Simulation summary

When the etch step *InCl2 + Cl2(g) → *InCl2-Cl + Cl (on 1 As and 1 In) (Cl2 splitting its Cl-Cl bond; once the site has reacted with 2 Cl2) on unpassivated In₀.₅Ga₀.₅As(110) surface (1.46 nm² cell) is calculated with r²SCAN+rVV10 (remark: the alloy is an ordered stand-in; the saddle may be that of another motion), the zero-point correction to the activation barrier (from an intermediate) is -0.01 eV and the zero-point vibrational energy correction to the TS energy, with separated reactants as the zero of energy is 0.02 eV.
We ran PBEsol on rescaled r²SCAN geometries on a free-standing [010] nanowire (d = 0.45 nm) of TiSi (Pnma) (4 atoms per repeat, as Ti2Si2) (remark: a lower magnetic state may have been missed) and found that its largest atomic moment, m_max is 1.07 μ_B, its algebraically smallest magnetic moment on any atom (largest moment defined as positive) is 0.00 μ_B and its summed site magnetic moments Σm_i per 4-atom cell is 2.14 μ_B.
When interstitial O in α-quartz SiO₂ (charge -2, C1 symmetry) is calculated with PBEsol at r²SCAN's lattice, the shortest defect bond length d_O-Si from a single-k-point calculation in the 72-site supercell is 1.670 Å.
We ran ωB97X-D3(BJ) on gaseous CH2BrI (name: bromoiodomethane) and found that its Hirshfeld charge q(C) is -0.10 e, its Hirshfeld charge on each H atom is 0.06 e, its Hirshfeld charge q(Br) is -0.03 e and its Hirshfeld charge q(I) is 0.00 e.
When an O atom (bonded to 2 In and 2 Zn; to 1 In and 2 Zn without the defect; 3.30 Å from the defect) at an O vacancy holding two H (charge +2; as one H on metal and a hydroxyl; the missing O was bonded to 2 In and 2 Zn; nearest metals In at 2.0 Å, Zn at 2.1 Å, In at 2.7 Å, Zn at 3.3 Å and Zn at 3.4 Å) in In-Zn-O in the amorphous phase (In:Zn at. ratio 2:1) is calculated with r2SCAN meta-GGA (remark: not checked against measurements; a learned potential made the glass; without the cell's charged background, about 0.2 eV higher per unit of positive charge; with the core hole its sign may differ), the initial-state contribution to the O 1s binding energy shift from the average over O atoms in the defect-free film is -0.07 eV and the ΔEB(O 1s, initial state) with respect to the same site in the defect-free cell is 0.14 eV.
We ran transition-state theory on r²SCAN+rVV10 (no better than guessing on published processes) on the initial uptake of RuO4 after the inhibitor 2,2,6,6-tetramethyl-3,5-heptanedione (enol) (100 Pa; a layer with a one-molecule gap in each cell wherever it stays) on bare Ru(0001) surface relative to amorphous SiO₂ with 4.1 OH nm⁻² (precursor at 10 Pa) (remark: this method missed its lab check on sticking probabilities; first steps on ideal surfaces, not a film's selectivity; one patch of a glass that a learned potential made; the slab has a lower form; this approach missed its lab check on selectivity; uptake on Ru(0001) is rough; uptake on SiO2 is rough) and found that its log10 of the uptake selectivity for Ru(0001) over SiO₂ (ratio of rates) at 250 °C is 3.0.
We ran ωB97X-D3(BJ) on an intermediate of the gas-phase ligand exchange SiF4 + AlH(CH3)2 → SiHF3 + Al(CH3)2F (singlet, with both the old and the new bonds) and found that its r_Si–F (bond cleaved in the reaction) is 1.72 Å, its Si–F Mayer BO (bond cleaved in the reaction) is 0.72, its r_Al–H (bond cleaved in the reaction) is 1.71 Å, its Al–H Mayer BO (bond cleaved in the reaction) is 0.49, its r(Si–H) for the bond made in the reaction is 1.67 Å and its Mayer bond order for the silicon–hydrogen bond established in the course of the reaction is 0.48.
When bis(tert-butylimido)bis(dimethylamido)molybdenum adsorbed on a full inhibitor layer of acetylacetone (enol) (bound by Hacac → C5H7O2* + ½ H2; 3.3 per nm²) on clean Mo(110) (1.54 nm² cell) is calculated with transition-state theory on optB88-vdW//r²SCAN+rVV10 (remark: not checked against measurements; with estimated vibrations), the log10 of the molecular desorption rate constant in s⁻¹ at 150 °C is 9.2, the log10 of the molecular desorption rate constant in s⁻¹ at 250 °C is 11.3 and the log10 of the molecular desorption rate constant in s⁻¹ at 350 °C is 12.6.